## monoclinic ZrO₂(1̄11) with a bridging hydroxyl coverage of 4.5 OH/nm², reaction O-H* + TaCl5 → O-TaCl4* + HCl (first ligand exchange), 1.33 nm² cell
r²SCAN+rVV10 results
Ta-O bond length of the newly formed bond in the product: 1.80 angstrom